Simulation summary

1. silver incorporated substitutionally at one site in the highest atomic plane of the stepped rhodium (211) surface: RPBE on rescaled rev-vdW-DF2 geometries (remark: the same calculation in rev-vdW-DF2 missed its lab check on pure metals) formation energy of substitutional Ag on the Rh site (referenced to the elemental solids) -0.38 eV, ΔE_seg (this site minus the equivalent site at 4.5 Å depth) -1.55 eV
2. Si in place of one Ir atom in the top plane of the Ir(111) surface: BEEF-vdW on rescaled rev-vdW-DF2 geometries (remark: the same calculation in rev-vdW-DF2 missed its lab check on pure metals) formation energy of substitutional Si on the Ir site (referenced to the elemental solids) -0.98 eV, ΔE_seg (this site minus the equivalent site at 4.4 Å depth) -0.74 eV
3. tantalum replacing one molybdenum atom 0.1 Å below the tetragonal MoSi2(110) surface terminated by molybdenum and silicon: rev-vdW-DF2 (remark: this method missed its lab check on pure metals) formation energy of substitutional Ta on the Mo site (referenced to the elemental solids) 0.32 eV, ΔE_seg (this site minus the equivalent site at 4.6 Å depth) -0.10 eV
4. one Sn atom replacing one Al atom 2.8 Å under the Al-terminated (100) face of RuAl: RPBE on rescaled rev-vdW-DF2 geometries (remark: the same calculation in rev-vdW-DF2 missed its lab check on pure metals) ΔE_sub for host + α-Sn(s) → Sn-substituted host + Al(s) 1.49 eV, ΔE_seg (this site minus the equivalent site at 5.8 Å depth) 0.06 eV
5. Mo in place of one Ni atom 3.3 Å below the Ni/Si-terminated NiSi(010) surface, axes b < a < c: BEEF-vdW on rescaled rev-vdW-DF2 geometries (remark: the same calculation in rev-vdW-DF2 missed its lab check on pure metals) E_f(Mo_Ni) vs. solid Mo and FM bulk Ni 1.43 eV, ΔE_seg (this site minus the equivalent site at 5.0 Å depth) -0.14 eV
6. substitutional N at the Sc site 2.6 Å below the Al/Sc-terminated Al3Sc(111) surface, N does not stay on-site when relaxed: RPBE on rescaled rev-vdW-DF2 geometries (remark: the same calculation in rev-vdW-DF2 missed its lab check on pure metals) substitutional incorporation energy (N source: gaseous NH3 minus 3/2 H2, Sc sink: crystalline Sc) 2.49 eV, ΔE_seg (this site minus the equivalent site at 4.9 Å depth) -0.21 eV
7. one Pt dopant at a first-layer Mo lattice site of the Mo(110) slab: BEEF-vdW on rescaled rev-vdW-DF2 geometries (remark: the same calculation in rev-vdW-DF2 missed its lab check on pure metals) formation energy of substitutional Pt on the Mo site (referenced to the elemental solids) -0.95 eV, ΔE_seg (this site minus the equivalent site at 4.4 Å depth) -1.34 eV
8. Ga_Co in CoSi2(111) (Si-terminated, site depth 0.7 Å), Ga does not stay on-site when relaxed: RPBE on rescaled rev-vdW-DF2 geometries (remark: the same calculation in rev-vdW-DF2 missed its lab check on pure metals; the thin clean slab is slightly more stable with its upper planes slid) E_f(Ga_Co) vs. GaH3(g) − 3/2 H2(g) and FM solid Co -0.16 eV, ΔE_seg (this site minus the equivalent site at 3.8 Å depth) -1.28 eV
9. As in place of one Si atom in the top plane of the Si-terminated tetragonal WSi2(112) surface: r2SCAN+rVV10 on rescaled rev-vdW-DF2 geometries (remark: the same calculation in rev-vdW-DF2 missed its lab check on pure metals) substitutional incorporation energy (As source: gaseous AsH3 minus 3/2 H2, Si sink: crystalline Si) -1.27 eV, ΔE_seg (this site minus the equivalent site at 4.4 Å depth) -1.42 eV
10. S in place of one Al atom 4.4 Å below the Al/Ir-terminated IrAl(110) surface: RPBE on rescaled rev-vdW-DF2 geometries (remark: the same calculation in rev-vdW-DF2 missed its lab check on pure metals) reaction energy for substituting S for Al, consuming H2S(g) and releasing H2(g) and Al(s) 4.65 eV
11. Si in place of one Al atom 2.7 Å below the Al-terminated γ-TiAl(110) surface, indices of the four-atom cell: BEEF-vdW on rescaled rev-vdW-DF2 geometries (remark: the same calculation in rev-vdW-DF2 missed its lab check on pure metals) formation energy of substitutional Si on the Al site (referenced to the elemental solids) -0.27 eV, ΔE_seg (this site minus the equivalent site at 5.5 Å depth) 0.05 eV
12. In_Si defect 4.2 Å beneath the Si-terminated MnP-type RhSi(011) surface, unit cell with b < a < c: BEEF-vdW on rescaled rev-vdW-DF2 geometries (remark: the same calculation in rev-vdW-DF2 missed its lab check on pure metals) substitutional incorporation energy (In source: gaseous InH3 minus 3/2 H2, Si sink: crystalline Si) 0.09 eV
13. Ni in place of one Si atom in the top plane of the Ru/Si-terminated CsCl-type RuSi(110) surface: rev-vdW-DF2 (remark: this method missed its lab check on pure metals) substitution energy relative to bulk Si and ferromagnetic bulk Ni 1.70 eV, ΔE_seg (this site minus the equivalent site at 4.2 Å depth) 0.30 eV
14. one Cl atom filling a single Al vacancy 2.1 Å beneath the Al/Ni-terminated (110) facet of NiAl: r2SCAN+rVV10 on rescaled rev-vdW-DF2 geometries (remark: the same calculation in rev-vdW-DF2 missed its lab check on pure metals) formation energy of substitutional Cl on the Al site relative to HCl(g) − 1/2 H2(g) and Al(s) 4.69 eV, ΔE_seg (this site minus the equivalent site at 4.2 Å depth) -0.23 eV
15. Si in place of one Ti atom 4.6 Å below the Si/Ti-terminated C54-TiSi2(131) surface, indices refer to a cell with a < b < c: r2SCAN+rVV10 on rescaled rev-vdW-DF2 geometries (remark: the same calculation in rev-vdW-DF2 missed its lab check on pure metals) formation energy of substitutional Si on the Ti site (referenced to the elemental solids) 4.20 eV
16. Si in place of one Ru atom in the top plane of the Ru(10-10) surface: rev-vdW-DF2 (remark: this method missed its lab check on pure metals) formation energy of substitutional Si on the Ru site (referenced to the elemental solids) -1.96 eV, ΔE_seg (this site minus the equivalent site at 4.6 Å depth) -1.67 eV
17. one hafnium atom incorporated in delta-phase Ni2Si at the silicon lattice site 0.6 Å below the (100) surface terminated by nickel, unit cell with b < a < c: BEEF-vdW on rescaled rev-vdW-DF2 geometries (remark: the same calculation in rev-vdW-DF2 missed its lab check on pure metals; the clean slab may be magnetic) formation energy of substitutional Hf on the Si site (referenced to the elemental solids) 1.02 eV
18. one B dopant at a first-layer Cu lattice site of the Cu(110) slab: rev-vdW-DF2 (remark: this method missed its lab check on pure metals) substitutional incorporation energy (B source: gaseous BH3 minus 3/2 H2, Cu sink: crystalline Cu) -0.01 eV
19. molybdenum incorporated at one lattice site of the aluminum plane that terminates the (001) surface of theta-phase CuAl2, Mo does not stay on-site when relaxed: r2SCAN+rVV10 on rescaled rev-vdW-DF2 geometries (remark: the same calculation in rev-vdW-DF2 missed its lab check on pure metals; run without spin, though it may be magnetic) formation energy of substitutional Mo on the Al site (referenced to the elemental solids) 1.13 eV, ΔE_seg (this site minus the equivalent site at 4.7 Å depth) 0.49 eV
20. Zn in place of one Ta atom 1.2 Å below the Si-terminated TaSi2(10-12) surface: rev-vdW-DF2 (remark: this method missed its lab check on pure metals) formation energy of substitutional Zn on the Ta site (referenced to the elemental solids) 1.65 eV, ΔE_seg (this site minus the equivalent site at 4.2 Å depth) -1.99 eV
21. one O atom replacing one Al atom 1.1 Å under the Al-terminated (110) face of Al3Ti, O does not stay on-site when relaxed: RPBE on rescaled rev-vdW-DF2 geometries (remark: the same calculation in rev-vdW-DF2 missed its lab check on pure metals; metastable, as a structure with a displaced host atom lies lower) reaction energy for substituting O for Al, consuming H2O(g) and releasing H2(g) and Al(s) 0.67 eV, ΔE_seg (this site minus the equivalent site at 4.0 Å depth) -0.55 eV
22. one I atom filling a single Co vacancy 3.0 Å beneath the Co/Si-terminated (100) facet of CoSi, I does not stay on-site when relaxed: rev-vdW-DF2 (remark: this method missed its lab check on pure metals; the clean slab may be magnetic; metastable, as a structure with a displaced host atom lies over 1 eV lower) substitutional defect formation energy E_f (I source: gaseous HI − ½ H2, Co sink: ferromagnetic solid Co) 6.90 eV
23. one Al atom filling a monovacancy 2.2 Å beneath the Ta(110) surface: r2SCAN+rVV10 on rescaled rev-vdW-DF2 geometries (remark: the same calculation in rev-vdW-DF2 missed its lab check on pure metals) formation energy of substitutional Al on the Ta site (referenced to the elemental solids) -0.18 eV, ΔE_seg (this site minus the equivalent site at 4.6 Å depth) 0.26 eV
24. one W atom replacing one Si atom 3.1 Å under the Si-terminated (011) face of PtSi, tungsten atom shifts off its nominal site on relaxing, crystal axes b < a < c: BEEF-vdW on rescaled rev-vdW-DF2 geometries (remark: the same calculation in rev-vdW-DF2 missed its lab check on pure metals; a host atom moved far off its site) formation energy of substitutional W on the Si site (referenced to the elemental solids) 2.72 eV, ΔE_seg (this site minus the equivalent site at 5.1 Å depth) -0.81 eV
25. one C atom filling a monovacancy 4.5 Å beneath the Pd(111) surface, C does not stay on-site when relaxed: r2SCAN+rVV10 on rescaled rev-vdW-DF2 geometries (remark: the same calculation in rev-vdW-DF2 missed its lab check on pure metals) substitution energy of C for Pd (C referenced to gas-phase CH4 minus 2 H2, Pd to solid Pd) 2.79 eV
26. P_Ir in IrSi(011) (Si-terminated, site depth 0.6 Å), phosphorus atom shifts off its nominal site on relaxing, crystal axes b < a < c: BEEF-vdW on rescaled rev-vdW-DF2 geometries (remark: the same calculation in rev-vdW-DF2 missed its lab check on pure metals) substitutional incorporation energy (P source: gaseous PH3 minus 3/2 H2, Ir sink: crystalline Ir) 0.83 eV
27. ferromagnetic Ni(111) with one Ni atom at a depth of 4.0 Å replaced by I: RPBE on rescaled rev-vdW-DF2 geometries (remark: the same calculation in rev-vdW-DF2 missed its lab check on pure metals) substitutional defect formation energy E_f (I source: gaseous HI − ½ H2, Ni sink: ferromagnetic solid Ni) 2.78 eV